Calculated properties

When the reaction Ti(N(CH3)2)3(Cp)* → Ti(CH3NCH2)(N(CH3)2)2(Cp)* + H* on Si/Ti-terminated C54-TiSi2(131) (axes a < b < c) is calculated with harmonic transition-state theory on rev-vdW-DF2 (remark: this method missed its lab check on barriers; an adsorbate's ring lies on the surface, and has nearly left its metal; the barrier may be too low, as DFT didn't follow the whole path), the log10 k_fwd (s⁻¹) at 200 °C is 3.6, the log10 k_fwd (s⁻¹) at 300 °C is 5.1 and the log10 k_fwd (s⁻¹) at 400 °C is 6.2.
We ran ωB97M-V/C-PCM//B3LYP-D4 on Ge(OH)3–SiH3 + H2O (aqueous Ge–Si cleavage assisted by H3PO4, SiGe cluster model) (microsolvated by 3 extra waters, 1 mol/L etchant, associative route, not the most favorable path found) (remark: this method missed its lab check; ωB97M-V's barriers for Ge and SiGe are far above those from measured etch rates) and found that its activation free energy at 25 °C (largest rise from the reactants or any earlier minimum) is 199.8 kJ mol⁻¹.
We ran rev-vdW-DF2 on a bilayer of PtSSe (Se-Pt-S from the bottom) on PtSe2 in AbC AbC stacking (sites lettered from the bottom, anions in capitals, strained to a common lattice) (remark: not checked against measurements) and found that its VBM energy with the top-side vacuum level set to zero is -5.918 eV and its CBM energy referenced to the top-surface vacuum level is -5.409 eV.
When Mn on Si's site in 3C-SiC (F-43m) (3C polytype, charge 0, spin 3/2, about Cs symmetry, nucleus: Si with 4 C at 1.87 to 1.89 Å, 3.12 Å from the atom with the most spin, mean of 2 alike) is calculated with HSE06, the net spin within the atom's Voronoi cell is 0.020 electrons, the net s-electron spin within the atom's projector augmented-wave sphere is 0.005 electrons and the local p-channel spin population (PAW-sphere projection) is 0.009 electrons.
We ran r2SCAN ΔSCF on r2SCAN+rVV10 geometries on a Cl atom (bonded to Al, and to Hf of the surface) of intact adsorbed AlCl3 on fluorinated monoclinic HfO2(-111) surface (18.3 F/nm²) (coverage = 0.76/nm2) (remark: its lab check passed, but had no case like this; the surface is metastable, as it has a lower form; a bond of the surface opens) and found that its Cl 2p3/2 binding energy (referenced to the vacuum level of the adsorbate-free surface, calibrated to one measured line) is 206.62 eV.
When interstitial H near the interface of pseudomorphic In0.5Ga0.5P on GaAs(001) (5.3 Å into the In0.5Ga0.5P from interface 1, bonded to 1 P at charge +1, bonded to 1 Ga at charge -1) is calculated with HSE06 (remark: one site in one model; a metastable level; its depth differs with its charge; this method missed its lab check), the ε(0/-1) − E_VBM, In0.5Ga0.5P is 0.90 eV and the (0/-1) charge transition level below the CBM of In0.5Ga0.5P is 0.86 eV.
We ran LAK on r2SCAN geometries on an O atom (neighbours Ga at 1.95 Å (which has 5 O), Ga at 1.99 Å (5 O), In at 2.15 Å (5 O), In at 2.49 Å (5 O); 2.69 Å from the defect) at an O vacancy holding one H (charge +1; as H on metal; the missing O was bonded to 3 In and 1 Ga; nearest metals Ga at 1.9 Å, In at 2.1 Å, In at 2.3 Å, In at 2.7 Å and In at 3.6 Å) in amorphous In-Ga oxide (In:Ga = 1:2) (remark: such values missed their lab check; a learned potential made the glass; the sign means little, as η is near 1) and found that its ¹⁷O NMR quadrupolar coupling parameter C_Q is 2.32 MHz and its asymmetry parameter of the nuclear quadrupole interaction is 0.92.
We ran r2SCAN+rVV10 on the reaction Si-O + NH3 → Si-NH2 + H-O of one molecule with one Si-O bond in amorphous Hf2Si2O5N2 (at one 1.65 Å bond picked as typical, with the attacked Si bonded to 2 O and 2 N, and the leaving O to 1 Si and 2 Hf at angles of 85° and 133° to the bond, in the product) (remark: a learned potential made the glass; other bonds change too) and found that its Si–O distance for the scissile bond (attacked to departing atom) is 3.15 angstrom, its Si–N_mol distance at the attacked Si is 1.74 angstrom, its distance between the N of the molecule and the transferred H is 3.25 angstrom and its leaving O–transferred H separation is 0.98 angstrom.
We ran binary-encounter-Bethe (BEB) theory on G0W0 levels//ωB97X-D3(BJ) on gaseous NbBr4 (name: niobium tetrabromide) (remark: not checked against measurements) and found that its total ionization cross section at an incident electron energy of 50 eV is 21.4 Å², its total ionization cross section at an incident electron energy of 70 eV is 21.6 Å², its total ionization cross section at an incident electron energy of 100 eV is 20.2 Å², its total ionization cross section at an incident electron energy of 200 eV is 15.2 Å², its total ionization cross section at an incident electron energy of 500 eV is 8.55 Å² and its total ionization cross section at an incident electron energy of 1000 eV is 5.09 Å².
When neodymium-doped HfO2 in the polar Pca2_1 phase, Nd on 6.25% of cation sites with compensating V_O on 1.56% of O sites ((001) film, -2% biaxial strain, one Hf30Nd2O63 SQS, lowest-barrier unconstrained switching path found, 32 f.u.) is calculated with r2SCAN (remark: not checked against measurements), the energy barrier for polarization reversal is 29.1 meV per formula unit.
When gaseous InH3(PMe3) (name: trihydrido(trimethylphosphine)indium) is calculated with G0W0@ωB97X-D3(BJ)//ωB97X-D3(BJ) (remark: not checked against measurements), the ionisation energy of occupied level 2, counted from the highest, degenerate levels grouped is 9.6 eV, the ionisation energy of occupied level 3, counted from the highest, degenerate levels grouped is 12.8 eV, the ionisation energy of occupied level 4, counted from the highest, degenerate levels grouped is 13.6 eV, the ionisation energy of occupied level 5, counted from the highest, degenerate levels grouped is 14.5 eV, the ionisation energy of occupied level 6, counted from the highest, degenerate levels grouped is 15.0 eV and the ionisation energy of occupied level 7, counted from the highest, degenerate levels grouped is 15.7 eV.
When SiH2(NHtBu)2 adsorbed on Si(111), with one Cl on each top Si atom (coverage 0.65 per nm², intact) is calculated with RPBE-D3//r2SCAN+rVV10 (remark: not checked against measurements), the ΔE_ads (negative means binding) is -0.48 eV.